Calculated properties

## crystalline Ta3Zr gate on amorphous ZrO2, interfacial oxygen 4.5 nm⁻²
DFT-r2SCAN results
remark: a learned potential made the glass; this method failed its lab check
effective work function: 3.771 eV